Calculated properties

Compound, Functional, Smallest bond length between Ta of the adsorbate and N of the surface [angstrom], Minimum Ta(ads)-Ta(surf) bond distance [angstrom], Smallest bond length between C of the adsorbate and Ta of the surface [angstrom], Smallest bond length between O of the adsorbate and Ta of the surface [angstrom], "r_max(Ta–C), adsorbate-internal bonds [angstrom]", Length of the longest C-C bond within the adsorbed species [angstrom]
TaCp(CO) adsorbed on N-terminated ε-TaN(10-11), rev-vdW-DF2, 2.03, 2.93, 2.25, 2.15, 2.46, 1.43